Simulation summary

C8H2Cl2O4Zn (#14)
functional: r2SCAN+rVV10
nearest neighbours (H–C): 1.08 Å
nearest neighbours (C–O): 1.25 Å
nearest neighbours (C–C): 1.38 Å
nearest neighbours (C–Cl): 1.72 Å
nearest neighbours (Zn–O): 1.92 Å

ThCrSrN4 (#11)
functional: r2SCAN
nearest neighbours (Cr–N): 1.71 Å
nearest neighbours (Th–N): 2.39 Å
nearest neighbours (Sr–N): 2.72 Å